compound & system & theory & remark & Bader charge of Hf (ground state) [e] & Bader charge of Hf (with the core hole, counting its charge) [e] \\
\hline
bare m-HfO$_2$(001) surface & surface Hf atom (bonded to 5 O, and to 3 F of the adsorbate; 1.1 Å below the adsorbate-free surface's top heavy atom) beside intact adsorbed WF6, coverage 0.95 per nm² & r²SCAN on r²SCAN+rVV10 geometries & the surface is metastable, as it has a lower form; at best metastable, as a reacted form is lower; a bond of the surface opens & 2.67 & 2.83 \\